We ran PBEsol on Ni3 W4 (P6/mmm, hexagonal) (cell parameters taken from Ta4Ni3) and found that its density of states within about 0.2 eV of the Fermi level is 1.271 states/eV per atom.